Computed values

r2SCAN+rVV10 run on As3 Si1 Te4 Y8 (space group R3̄m) finished: shortest Y–Si bond length = 2.84 angstrom, shortest Y–As bond length = 2.87 angstrom, shortest Y–Te bond length = 3.11 angstrom
r2SCAN+U run on Mg14 Ni1 O16 Sr1 (space group P4/mmm) finished: shortest Mg–O bond length = 1.95 angstrom, shortest Ni–O bond length = 2.10 angstrom, shortest Sr–O bond length = 2.17 angstrom
DFT (r2SCAN) run on Al4 Ce1 Ir1 Si2 (space group P4/mmm) finished: smallest silicon–silicon separation d_min = 2.29 angstrom, shortest Ir–Al bond length = 2.51 angstrom, shortest Ce–Si bond length = 3.21 angstrom
DFT (r2SCAN) run on CaY2Rh2 (space group P4/mbm) finished: shortest Y–Rh bond length = 2.93 angstrom, shortest Ca–Rh bond length = 3.05 angstrom
r2SCAN+U run on Ca3YV4O12 (space group Pm) finished: shortest V–O bond length = 1.85 angstrom, shortest Y–O bond length = 2.25 angstrom, shortest Ca–O bond length = 2.30 angstrom
r2SCAN+rVV10 run on B1 Ca1 Fe1 (space group P4/nmm) finished: shortest Fe–B bond length = 1.98 angstrom, shortest Ca–Fe bond length = 2.98 angstrom
DFT (r2SCAN) run on Ba2 O4 Y1 (space group I4/mmm) finished: shortest Y–O bond length = 2.20 angstrom, shortest Ba–O bond length = 2.52 angstrom
DFT (r2SCAN) run on Ba3Mg2Ga2 (space group Pbcm) finished: shortest Mg–Ga bond length = 2.83 angstrom, shortest Ba–Ga bond length = 3.34 angstrom
r2SCAN+rVV10 run on C₁₂H₁₀Cd₂N₁₆ (space group P1̄) finished: shortest C–H bond length = 1.08 angstrom, smallest nitrogen–nitrogen separation d_min = 1.15 angstrom, shortest C–N bond length = 1.29 angstrom, shortest Cd–N bond length = 2.31 angstrom
DFT (r2SCAN) run on Cu3 La2 Mg1 (space group P3̄m1) finished: shortest Mg–Cu bond length = 2.75 angstrom, shortest La–Cu bond length = 2.97 angstrom
DFT (r2SCAN) run on Cr1 Li4 O12 Te2 V1 (space group P1) finished: shortest V–O bond length = 1.74 angstrom, shortest Te–O bond length = 1.88 angstrom, shortest Li–O bond length = 1.92 angstrom, shortest Cr–O bond length = 1.95 angstrom
DFT (r2SCAN) run on Bi1 Pd2 Ti1 (space group P4/mmm) finished: smallest palladium–palladium separation d_min = 2.66 angstrom, shortest Ti–Pd bond length = 2.74 angstrom, shortest Pd–Bi bond length = 3.04 angstrom
DFT (r2SCAN) run on PtAg4 (space group C2/m) finished: smallest silver–silver separation d_min = 2.84 angstrom, shortest Pt–Ag bond length = 2.85 angstrom
DFT (r2SCAN) run on Cu2 La1 Mg2 (space group C2/m) finished: smallest copper–copper separation d_min = 2.50 angstrom, shortest Mg–Cu bond length = 2.69 angstrom, shortest La–Cu bond length = 2.99 angstrom
DFT (r2SCAN) run on Au1 Cu4 Tb1 (space group F4̄3m) finished: smallest copper–copper separation d_min = 2.48 angstrom, shortest Cu–Au bond length = 2.93 angstrom, shortest Tb–Cu bond length = 2.93 angstrom
DFT (r2SCAN) run on Co2 Ni1 Rh5 (space group I4/mmm) finished: shortest Co–Rh bond length = 2.62 angstrom, shortest Ni–Rh bond length = 2.62 angstrom, smallest rhodium–rhodium separation d_min = 2.62 angstrom